Computed values

ScNbO4 (space group P-4m2)
functional: PBEsol
volume: 10 Å³/atom

Cu4In7Sn (space group P-43m, cubic), on the lattice of Au4In7Sn
functional: LDA
density of states within about 0.4 eV of the Fermi level: 0.379 states/eV per atom

Sb4Se3Te3 (space group P-1), +1% biaxial strain in the (001) plane
functional: r2SCAN+D3(BJ)
energy relative to the unstrained cell: 1.449 meV/atom
mean in-plane stress, positive in tension: 0.794 GPa

ordered Hf0.5Ti0.5O2 (space group P4/mmm, tetragonal)
functional: PBEsol
calculated band gap: 1.4 eV
measured: Hf0.5Ti0.5O2 (orthorhombic, Pbcn): optical gap = 3.42 eV (film, annealed, indirect allowed transition, XPS Hf:Ti 0.38:0.62, optical absorption)